{"compound": "As3 Ge2 Mg2 P1", "space_group": "C2", "method": "MACE-MPA-0 (machine-learned potential)", "formation enthalpy [eV atom⁻¹]": -0.28}